With PBEsol on HSE06 geometries, we obtain for the H_i-Zn_Si associate in diamond cubic silicon (charge 0, spin 1/2, about C1 symmetry, nucleus: Si with 4 Si at 2.36 to 2.37 Å, 3.76 Å from the atom with the most spin) (remark: probably depends on the cell's size; the isotropic part lacks core polarization) an isotropic part of the ²⁹Si hyperfine tensor of -7.08 MHz and an axial component b of the ²⁹Si hyperfine tensor (A∥ = a + 2b) of -3.37 MHz.